Computed values

Calculations on fluorine substituting for oxygen in amorphous indium gallium zinc oxide (In:Ga:Zn = 1:1:2) (O site whose first coordination shell was Zn at 1.93, 2.01 and 2.11 Å plus In at 2.08 Å) with HISS (remark: a learned potential made the glass; not checked against measurements; one site in one model) yield an energy of reaction of ½F2 with the oxygen vacancy of charge 0 to give a filled site of charge +1 (Fermi level at the bottom of the conduction band, negative if energetically favourable) of -3.55 eV and an energy of reaction of ½F2 with the oxygen vacancy of charge +2 to give a filled site of charge +1 (Fermi level at the bottom of the conduction band, negative if energetically favourable) of -5.22 eV.

With harmonic transition-state theory on rev-vdW-DF2, we obtain for the reaction of adsorbed SiH4 with adsorbed Br to form adsorbed SiH3 and adsorbed HBr on the Si-terminated (112) surface of MoSi2 in the tetragonal structure (remark: this method missed its lab check on barriers) a log10 of the forward rate constant in s⁻¹ at 200 °C, per site at unit coverages of -2.0, a log10 of the forward rate constant in s⁻¹ at 300 °C, per site at unit coverages of 0.3, a log10 of the forward rate constant in s⁻¹ at 400 °C, per site at unit coverages of 1.9 and a log10 of the backward rate constant in site⁻¹ s⁻¹ at 300 °C and unit coverages of 6.7.